formula; symmetry; method; remark; enthalpy of mixing ΔH_mix from the P-1 end members Sr₅Sb₃O₁₂ and Sr₅P₃O₁₂ [meV per atom]
Sr₅SbP₂O₁₂; P2/m, no. 10; SevenNet-0 (machine-learned potential); doubtful: the cell and its end members may not have kept one structure; -50.35